First-principles data

optB88-vdW//rev-vdW-DF2 run on Al(C2H5)(CH3) adspecies on the Al termination of Al3Ta(110) (remark: the same calculation in rev-vdW-DF2 missed its lab check) finished: formation energy, ΔE_form, using solid Al, CH4 gas and H2 gas as references = 1.26 eV